First-principles data

We ran DFT-r2SCAN on a Zn atom (bonded to 4 O; 2.12 Å from the defect) at an O vacancy (charge +2; the missing O was bonded to 4 Zn; nearest metals Zn at 1.9 Å, Zn at 2.0 Å, Zn at 2.1 Å, Zn at 2.9 Å and Zn at 3.3 Å) in amorphous In-Zn mixed oxide with a molar In-to-Zn ratio of 1:5 (remark: such values missed their lab check; a learned potential made the glass) and found that its ⁶⁷Zn quadrupole coupling constant (C_Q) is -9.7 MHz and its EFG tensor asymmetry is 0.72.

We ran LAK on r²SCAN geometries on a Zn atom (bonded to 4 O; 2.39 Å from the defect) at an O vacancy holding one H (charge +1; as H on metal; the missing O was bonded to 1 Ga and 3 Zn; nearest metals Ga at 1.7 Å, Zn at 2.0 Å, Zn at 2.3 Å, Zn at 2.4 Å and Zn at 3.4 Å) in amorphous Ga-Zn mixed oxide with a molar Ga-to-Zn ratio of 1:5 (remark: such values missed their lab check; a learned potential made the glass) and found that its ⁶⁷Zn quadrupole coupling constant (C_Q) is 30.6 MHz.

We ran r²SCAN with semicore states on a Zn atom (bonded to 4 O at 1.86 to 2.13 Å) in amorphous Ga-Zn oxide (Ga:Zn = 1:2) (defect-free, quenched sample 3) (remark: such values missed their lab check; a learned potential made the glass) and found that its ⁶⁷Zn quadrupole coupling constant (C_Q) is -32.0 MHz.

When a Zn atom (bonded to 4 O; 3.68 Å from the defect) at an O vacancy (charge 0; the missing O was bonded to 2 In and 2 Zn; nearest metals Zn at 1.7 Å, In at 2.1 Å, In at 2.1 Å, Zn at 2.7 Å and Zn at 3.3 Å) in amorphous In-Zn mixed oxide with a molar In-to-Zn ratio of 1:2 is calculated with HSE06 on r²SCAN geometries (remark: such values missed their lab check; a learned potential made the glass; it may ionize in a larger cell), the ⁶⁷Zn quadrupole coupling constant (C_Q) is 16.2 MHz.

When a Zn atom (bonded to 4 O; 3.08 Å from the defect) at an O vacancy with one H 2.3 Å away (charge -1; as H on metal; the missing O was bonded to 1 Ga and 3 Zn; the metals nearest to the vacant site are Ga at 1.5 Å, Zn at 1.7 Å, Zn at 1.7 Å, Zn at 2.6 Å and In at 3.4 Å) in amorphous In-Ga-Zn oxide (In:Ga:Zn = 1:3:6) is calculated with HSE06 on r²SCAN geometries (remark: such values missed their lab check; a learned potential made the glass; metals trap two of the electrons, and in HSE06 such forms are almost never as stable as charge +1), the ⁶⁷Zn quadrupole coupling constant (C_Q) is 9.0 MHz.

When a Zn atom (bonded to 4 O at 1.95 to 1.98 Å) in amorphous In-Zn mixed oxide with a molar In-to-Zn ratio of 1:3 (defect-free, quenched sample 5) is calculated with r²SCAN with semicore states (remark: such values missed their lab check; a learned potential made the glass), the ⁶⁷Zn quadrupole coupling constant (C_Q) is -11.0 MHz.

When a Zn atom (bonded to 4 O; 2.34 Å from the defect) at an O vacancy (charge +2; the missing O was bonded to 1 In and 3 Zn; nearest metals Zn at 1.9 Å, Zn at 2.3 Å, Zn at 2.4 Å, In at 2.5 Å and In at 3.3 Å) in amorphous In-Zn mixed oxide with a molar In-to-Zn ratio of 2:1 is calculated with LAK on r²SCAN geometries (remark: such values missed their lab check; a learned potential made the glass), the ⁶⁷Zn quadrupole coupling constant (C_Q) is 22.9 MHz.

We ran HSE06 on r²SCAN geometries on a Zn atom (bonded to 3 O; to 4 O without the defect; 2.19 Å from the defect) at an O vacancy (charge +2; the missing O was bonded to 1 Ga and 2 Zn; nearest metals Zn at 2.2 Å, Ga at 2.7 Å, Zn at 2.8 Å, Zn at 3.0 Å and Ga at 3.5 Å) in a-InGaZnO4 (cooling rate 3 K/ps) (remark: such values missed their lab check; a learned potential made the glass; includes a lasting rearrangement of the glass) and found that its ⁶⁷Zn quadrupole coupling constant (C_Q) is 49.2 MHz.

We ran LAK on r²SCAN geometries on a Zn atom (bonded to 4 O; 2.61 Å from the defect) (the higher in coupling of 2 such) at an O vacancy holding two H (charge +2; as one H on metal and a hydroxyl; the missing O was bonded to 3 In and 1 Zn; nearest metals In at 2.0 Å, Zn at 2.3 Å, In at 2.4 Å, In at 2.8 Å and Zn at 2.8 Å) in a-In–Ga–Zn–O with cation ratio In:Ga:Zn = 2:1:3 (remark: such values missed their lab check; a learned potential made the glass; the sign means little, as η is near 1) and found that its ⁶⁷Zn quadrupole coupling constant (C_Q) is 30.4 MHz.

We ran LAK on r²SCAN geometries on a Zn atom (bonded to 4 O; 3.30 Å from the defect) at an O vacancy (charge +2; the missing O was bonded to 2 Ga and 1 Zn; nearest metals Zn at 2.0 Å, Ga at 2.2 Å, Ga at 2.9 Å, Zn at 3.3 Å and Ga at 3.5 Å) in amorphous Ga-Zn mixed oxide with a molar Ga-to-Zn ratio of 1:1 (remark: such values missed their lab check; a learned potential made the glass) and found that its ⁶⁷Zn quadrupole coupling constant (C_Q) is 25.1 MHz.

We ran DFT-r2SCAN on a Zn atom (bonded to 4 O; 3.68 Å from the defect) at interstitial H (charge -1; as H on metal; nearest metals Zn at 1.6 Å, Zn at 1.8 Å, Zn at 2.7 Å, Zn at 3.0 Å and Ga at 3.1 Å) in amorphous In-Ga-Zn oxide (In:Ga:Zn = 1:1:4) (remark: such values missed their lab check; a learned potential made the glass; usually not the lowest form at this charge; the sign means little, as η is near 1) and found that its ⁶⁷Zn quadrupole coupling constant (C_Q) is 18.5 MHz and its EFG tensor asymmetry is 0.91.

When a Zn atom (bonded to 5 O at 2.01 to 2.23 Å) in a-In–Ga–Zn–O with cation ratio In:Ga:Zn = 5:1:6 (defect-free, quenched sample 5) is calculated with LAK on r²SCAN geometries (remark: such values missed their lab check; a learned potential made the glass), the ⁶⁷Zn quadrupole coupling constant (C_Q) is 13.7 MHz.

When a Zn atom (bonded to 4 O; 2.16 Å from the defect) at an O vacancy (charge +2; the missing O was bonded to 1 In and 3 Zn; nearest metals Zn at 2.2 Å, In at 2.2 Å, Zn at 2.3 Å, Zn at 2.3 Å and In at 2.8 Å) in a-In–Ga–Zn–O with cation ratio In:Ga:Zn = 5:1:3 is calculated with DFT-r2SCAN (remark: such values missed their lab check; a learned potential made the glass), the ⁶⁷Zn quadrupole coupling constant (C_Q) is 38.1 MHz and the EFG tensor asymmetry is 0.55.

We ran DFT-r2SCAN on a Zn atom (with a share of the trapped electrons; neighbours O at 1.98, 2.01 and 2.03 Å; nearest metal In at 2.61 Å; 2.52 Å from the defect) at interstitial H (charge -1; as a hydroxyl; nearest metals Zn at 2.3 Å, In at 2.5 Å, Zn at 2.5 Å, Zn at 2.7 Å and In at 3.0 Å) in amorphous In-Zn mixed oxide with a molar In-to-Zn ratio of 1:1 (remark: such values missed their lab check; a learned potential made the glass; it may ionize in a larger cell; metals trap two of the electrons, and in HSE06 such forms are almost never as stable as charge +1; includes a lasting rearrangement of the glass) and found that its ⁶⁷Zn quadrupole coupling constant (C_Q) is 13.0 MHz and its EFG tensor asymmetry is 0.81.